Simulation summary

ZrN (Fm-3m), dissolved Sc, rich limits set by the pure elements or spontaneous vacancies, ignoring other compounds; optB86b-vdW on r²SCAN geometries (remark: the same calculation in r2SCAN missed its lab check); equilibrium activation energy for diffusion by the Zr vacancy mechanism, relative to its most stable site (Zr-rich limit): 7.27 eV; equilibrium activation energy for diffusion by the Zr vacancy mechanism, relative to its most stable site (N-rich limit): 4.45 eV